Crystal  Space group  Theory  E_form [eV atom⁻¹]
Fe3Co5Pt8  Amm2, no. 38  GGA-PBEsol  -0.12